Formula, Case, Method, Distance between the cobalt solute and its closest silicon neighbor [angstrom], Distance between the cobalt solute and its closest titanium neighbor [angstrom], Bader charge of solute Co [e], Hirshfeld magnetic moment of the Co solute [μ_B], Voronoi volume V_V of solute Co [Å3]
Co substituting for Ti at the (011) twin boundary in C54 TiSi2, "most stable site, one solute atom per 1.13 nm², with a the shortest axis and c the longest", DFT-r2SCAN, 2.41, 3.18, -0.20, 0.00, 13.5